[r2SCAN on r2SCAN+rVV10 geometries] bare (010) surface of NiSi (space group Pnma, b < a and b < c), surface Ni atom (bonded to 4 Si, and to N of the adsorbate; 0.7 Å above the adsorbate-free surface's top heavy atom) beside intact adsorbed Ta(NtBu)(NEt2)3, surface coverage 0.44 nm⁻² (remark: the thin slab distorts; the surface is metastable, as it has a lower form): Bader charge of Ni (ground state) = -0.35 e, Bader charge of Ni (with the core hole, counting its charge) = -0.01 e
[DFT (r2SCAN)] amorphous form of Ga2O3, Ga atom (bonded to 4 O; 3.25 Å from the defect) at interstitial H (charge +1; as a hydroxyl; nearest metals Ga at 2.4 Å, Ga at 2.5 Å, Ga at 3.0 Å, Ga at 3.1 Å and Ga at 3.2 Å) (remark: not checked against measurements; a learned potential made the glass; without the cell's charged background, about 0.2 eV higher per unit of positive charge; with the core hole its sign may differ): initial-state Ga 1s binding-energy shift (relative to its element's mean in the defect-free film) = 0.55 eV, initial-state Ga 1s binding-energy shift (relative to the same atom without the defect) = 0.12 eV
[hybrid DFT (HSE06)] diamond-cubic Ge, pair made of H at an interstitial site and a substitutional Sn impurity (H_i–Sn_Ge), at the measured lattice, charge -1, C3v symmetry, local vibrational mode: the 2nd highest of 2, a bend or wag of H across its bond to Ge, 2-fold degenerate (remark: the cell may be too small): harmonic wavenumber (64-site cell, one k-point) = 803 cm-1
[r2SCAN+rVV10] Zn-Hf co-doped h-BN-like AlN (16.7% Zn, 16.7% Hf of cation sites), constrained to be planar, -1% biaxial strain relative to the wurtzite phase's (0001) plane, one Al32Zn8Hf8N48 SQS cell: mean Bader charge of Al = 2.52 e, mean Bader charge of Zn = 1.10 e, mean Bader charge of Hf = 2.32 e, mean Bader charge of N = -2.25 e
[PBEsol on HSE06 geometries] θ-Al2O3, pair made of substitutional N on the O site and substitutional F on the O site (NO–FO), charge +1, spin 1/2, on the O site with 3 Al at a mean 1.83 Å and the O site with 3 Al at a mean 1.79 Å, about C1 symmetry, nucleus: Al with 4 O at 1.86 to 1.99 Å and 1 N at 1.88 Å, 1.88 Å from the atom with the most spin: net spin on the atom (in its Voronoi cell) = 0.001 electrons
[RPBE on rescaled r2SCAN geometries] Mo3Al (Pm-3n), free-standing 0.81 nm diameter [110] nanowire, 24 atoms per repeat, as Al6Mo18, 300 K, current along the wire (remark: not checked against measurements; functionals differ widely on its moments; its moments gain little, and may vanish with more k-points): ballistic conductance (Fermi level shifted by -0.2 eV) = 1.68 G₀, ballistic conductance (Fermi level shifted by -0.1 eV) = 2.02 G₀, ballistic conductance (Fermi level shifted by +0.1 eV) = 1.70 G₀, ballistic conductance (Fermi level shifted by +0.2 eV) = 1.15 G₀
[rev-vdW-DF2] amorphous SiO2 surface model (OH coverage = 4.1 nm⁻²), band of the wag of CH2 bonded to two C (one mode per cell) at the reacting site after the step O-H* + O-Si(nPr)Cl2* → (O)2Si(nPr)Cl* + HCl (earlier: Si(nPr)Cl3 binds at O-H and loses Cl as HCl), 1.5 nm² supercell (remark: not checked against measurements; one small patch, and a learned potential made the glass; the product may have lower forms): infrared intensity (per cell, field normal to the surface) = 1.2 km/mol
[DFT (r2SCAN)] rock-salt MgO, pair made of substitutional F on the O site and substitutional B on the Mg site (FO–BMg), defect charge of 0: Bader charge of O (one atom 3.4 Å from the defect's centre) = -1.66 e, Bader charge of Mg (one atom 3.4 Å from the defect's centre) = 1.66 e, Bader charge of O (mean over 2 atoms 4.0 Å from the defect's centre) = -1.66 e, Bader charge of Mg (one atom 4.2 Å from the defect's centre) = 1.67 e
[PBEsol ΔSCF on r2SCAN geometries] HfSiO4 (I41/amd), pair made of substitutional P on the Si site and substitutional La on the Hf site (PSi–LaHf), charge -2, atom: O with 1 P at 1.57 Å, 1 Hf at 2.22 Å and 1 La at 2.34 Å, 1.5 Å from the defect (remark: such values missed their lab check): core-level O 1s binding-energy shift (relative to the perfect crystal) = -0.56 eV
[LAK on r2SCAN geometries] amorphous In-Zn oxide (In:Zn = 1:2), O atom (bonded to 2 In and 2 Zn; 2.92 Å from the defect) at an O vacancy holding one H (charge +1; as H on metal; the missing O was bonded to 1 In and 3 Zn; nearest metals Zn at 1.7 Å, In at 1.9 Å, Zn at 2.2 Å, Zn at 2.7 Å and In at 3.3 Å) (remark: such values missed their lab check; a learned potential made the glass): quadrupole coupling C_Q of ¹⁷O = 1.62 MHz
[rev-vdW-DF2] CH3_ad on the RhAl(110) facet terminated by both Al and Rh and already bearing P adatoms at an areal density of 5.9 nm⁻², 1.01 nm² surface supercell: shortest bond from adsorbate C to surface P = 1.83 Å, C-H bond length within the adsorbate = 1.10 Å
[hybrid DFT (HSE06)] Ge dangling-bond defect of the Ge_2O≡Ge type near the interface of HfO2 on Ge(001), 0.4 Å into the Ge from interface 2, the lower (001) face of Ge against HfO2, total charge 0, reaction: among the atoms of Ge-H + HF, a step that breaks Ge-H, O-Hf, Hf-O, O-H and Hf-F and forms Ge-F, Hf-O and H-H (remark: one path at one site in one model; an end point may not be fully relaxed; may include a change elsewhere in the stack; the path dips below its start; not checked against measurements): energy of the initial state relative to the neutral passivated site alone and HF in the gas = -0.91 eV
[RPBE on rescaled rev-vdW-DF2 geometries] Sc_Rh in Rh(110) (site depth 1.2 Å) (remark: the same calculation in rev-vdW-DF2 missed its lab check on pure metals): substitution energy (Sc taken from solid Sc, Rh returned to solid Rh) = -2.32 eV
[DFT (r2SCAN)] tetragonal SrTiO3, substitutional Ir on the Ti site (IrTi), total magnetic moment 3 μB for q = +2 and 2 μB for q = +1 (remark: the carrier changes its orbital on the way; depends on the cell's size; may include a distortion of the host itself; such barriers missed their lab check, and real ones can be far lower): Marcus capture barrier (electron capture at charge +2) = 0.16 eV, Marcus capture barrier (hole capture at charge +1) = 0.01 eV
[DFT (r2SCAN)] CuAu-type In0.5Ga0.5As, pair made of H at an interstitial site and substitutional Sn on the In site (H_i–Sn_In), In and Ga in alternate (001) planes (the real alloy is mostly random), charge 0, Cs symmetry, local vibrational mode: the 3rd highest of 3, a bend or wag of H across its bond to Sn: harmonic wavenumber = 657 cm-1, harmonic wavenumber (64-site cell, one k-point) = 674 cm-1, harmonic wavenumber (D in place of the defect's H) = 469 cm-1
[rev-vdW-DF2 with HSE06 band edges] zinc-blende ZnS, substitutional Cl on the S site (ClS), chemical potentials referenced to the elemental phases (remark: not checked against measurements): formation energy with Fermi level in mid gap = 0.10 eV, most stable charge with Fermi level in mid gap = 1 e
[PBEsol ΔSCF on HSE06 geometries] GeO2/Ge(001), Ge atom (bonded to 1 H at 1.66 Å and 4 Ge at 2.43 to 2.78 Å; bonded to the added H; 6.8 Å into the Ge from the interface) at interstitial H (charge -1; 7.8 Å into the Ge from the interface) in a stack (remark: atoms' shifts narrowly missed their lab check; one small model of the interface): core-level Ge 2p binding-energy shift (relative to the mean line inside the Ge without the defect) = -0.43 eV, initial-state part of the Ge 2p shift (relative to the mean line inside the Ge without the defect) = -0.47 eV, final-state (screening) part of the Ge 2p shift (relative to the mean line inside the Ge without the defect) = 0.04 eV
[r2SCAN+rVV10//rev-vdW-DF2] reaction RuCp2* → Ru(cyclo[CCHCHCHCH])(Cp)* + H* on Ru(10-15) precovered with 8.9 CO per nm², 1.69 nm² surface supercell (remark: the same calculation in rev-vdW-DF2 missed its lab check on clean surfaces' barriers; it binds differently on the clean surface): energy of the transition state less that on the clean surface, both relative to the gas = 2.42 eV
[HISS] V_O + H near the interface of a-Al2O3 on bixbyite In2O3(001), 5.2 Å deep in a-Al2O3, measured from interface 1 (remark: one site in one model; the defect moves or rebonds away from this site; a lower structure may be missing; the passivant doesn't stay bonded at the defect; includes a wider rearrangement of the stack; not checked against measurements): passivation reaction energy (negative if exothermic) exchanging atoms with H2 molecules (Fermi level at mid-gap of bixbyite In2O3) = -2.28 eV
[r2SCAN ΔSCF] amorphous HfO2 layer between (001)-oriented TaN electrodes with an additional 4.8 oxygen atoms per square nanometre, Ta atom (bonded to 2 O at 1.97 to 2.10 Å and 4 N at 2.00 to 2.16 Å; bonded to the added N; 0.6 Å outside the electrode's outer plane) at interstitial N (1.6 Å into the amorphous HfO2 from the electrode's outer plane) in a stack (remark: atoms' shifts narrowly missed their lab check; one small model of the interface; the stack has a lower, rebuilt form; includes a wider rearrangement of the stack): difference of the Ta 4f binding energy from that of gaseous TaF5 (the solid's counted from the Fermi level, and the gas's from the vacuum level) = -11.19 eV, core-level Ta 4f binding-energy shift (relative to the mean line inside the electrode without the defect) = 0.67 eV
[r2SCAN+rVV10//rev-vdW-DF2] reaction Ni(acac)2* + H* → Ni(acac)* + Hacac* on Al-terminated NiAl(100), Hacac: acetylacetone (enol), acac: acetylacetonate (remark: the same calculation in rev-vdW-DF2 missed its lab check; the path may rise further; an H atom lies under the surface at this top, so a lower path may exist; the barrier may be far too high, as the path may not begin at the reactant's lowest pose; only an estimate, as no saddle converged): activation barrier from the separately adsorbed reactants = 2.70 eV
[r2SCAN ΔSCF on HSE06 geometries] fully strained Al0.25Ga0.75N on (0001) GaN, Ga atom (bonded to 4 N at 1.95 to 1.96 Å; 3.4 Å from the defect's centre; 4.2 Å into the Al0.25Ga0.75N from the interface at the Ga face (0001) of GaN) (the higher in binding energy of 2 such) at interstitial H (charge +1; 5.3 Å into the Al0.25Ga0.75N from the interface at the Ga face (0001) of GaN) in a stack (remark: atoms' shifts narrowly missed their lab check; one small model of the interface; the alloy is an ordered stand-in): core-level Ga 2p binding-energy shift (relative to the same atom without the defect) = 0.30 eV
[ωB97M-V/SMD//B3LYP-D4 with no outer waters] aqueous [Ge(C2H4NO2)2(OH)3]⁻, octahedral, singlet, ligand bound by 2 amine N and 1 carboxyl O; ligand, in any protonation state: glycinate: HOMO energy = -9.853 eV, LUMO energy (may be a diffuse state) = 0.779 eV, continuum solvation energy = -332.6 kJ/mol, dipole moment (about the center of mass) = 14.91 D
[HSE06 on r2SCAN+rVV10 geometries] HfO2:Sc (Pca2₁, 12.5% cation-site substitution, 3.12% of O sites vacant for charge balance), film constrained in plane to the (001) net of the polar phase, biaxially strained by 0%, own lowest-energy orientation, alloy modeled by one Hf28Sc4O62 SQS (remark: not checked against measurements): energy relative to the polar Pca21 film = 0.0 meV per formula unit
[r2SCAN+rVV10] clean GaN(10-10), band of the symmetric Mo-N stretch of N bonded to three Ga and Mo (mixed with the Ga-N stretch of N bonded to three Ga and Mo; one mode per cell) at the reacting site after the step MoO2Cl2 → MoO2Cl* + Cl*, 1.0 nm² supercell (remark: not checked against measurements; the product may have lower forms): infrared intensity (per cell, field normal to the surface) = 27 km/mol
[LAK with a full core hole on r2SCAN geometries] a-Ga-Zn-O (cation ratio Ga:Zn = 2:1), O atom (of a hydroxyl; neighbours Ga at 1.88 Å (which has 4 O), Zn at 2.02 Å (4 O); H at 0.980 Å; 0.98 Å from the defect) at interstitial H (charge +1; as a hydroxyl; nearest metals Ga at 2.4 Å, Zn at 2.4 Å, Ga at 2.6 Å, Ga at 3.1 Å and Ga at 3.3 Å) (remark: such values missed their lab check; a learned potential made the glass): shift of the onset of the O K-edge absorption (relative to the same atom without the defect) = 2.21 eV, shift of the centroid of the O K-edge absorption (relative to the same atom without the defect) = 0.88 eV
[hybrid DFT (HSE06)] zinc-blende GaAs (F-43m), pair made of H at an interstitial site and substitutional Se on the As site (H_i–Se_As), most stable geometry for each charge state: relaxation volume (charge 0) = 7.2 Å³, slope of the formation energy with tensile biaxial strain in the (001) plane (charge 0) = -37 meV/%, slope of the formation energy with tensile strain under uniaxial stress along [110] (charge 0, minimum over orientations) = -25 meV/%, slope of the formation energy with tensile strain under uniaxial stress along [110] (charge 0, maximum over orientations) = -11 meV/%
[DFT (r2SCAN)] WC (P-6m2), WC prototype, fully relaxed shear in the (0001)[2-1-10] slip system (remark: this method missed its lab check; in r2SCAN an instability sets in before the peak): ideal shear strength (first peak of the true stress) = 46.2 GPa, ratio of the ideal strength to the shear modulus = 0.145
[DFT (r2SCAN)] O vacancy in amorphous In2O3 (in cells of 150 atoms), electron chemical potential at the CBM, ½O2 as the reservoir (remark: a learned potential made the glass; not checked against measurements): standard deviation over sites of the formation energy (charge +2) = 0.41 eV
[hybrid DFT (HSE06)] m-HfO2, pair made of Li at an interstitial site and substitutional Y on the Hf site (Li_i–Y_Hf), charge -1, spin 1/2, about C1 symmetry, nucleus: Hf with 7 O at 2.06 to 2.27 Å and 1 Li at 2.44 Å, with the most spin (remark: hardly checked against measurements for such a metal; this charge is never the stable one; the orbital term is left out, and may be large; the isotropic part lacks core polarization): isotropic ¹⁷⁷Hf hyperfine coupling a = -2.95 MHz, axial ¹⁷⁷Hf hyperfine coupling b (A∥ = a + 2b) = 7.83 MHz
[optB88-vdW//rev-vdW-DF2] Si2Cl6 adsorbed on F-precovered (13.7 nm⁻²) Si-terminated NbSi2(10-12), 1.53 nm² surface supercell (remark: the same calculation in rev-vdW-DF2 missed its lab check on clean surfaces; the surface itself rearranges; may include a further rebuilding of the surface): adsorption energy (negative if bound) = -0.77 eV, change in adsorption energy from the clean surface (positive if weaker) = -0.10 eV
[DFT (r2SCAN)] antimony at the Σ17 (530)[001] symmetric tilt boundary of bcc Mo, 0.87 nm² per solute atom (remark: not checked against measurements): free-surface segregation energy from a substitutional site in bulk Mo (negative if bound) (solute at its most stable site on either fracture surface) = -3.56 eV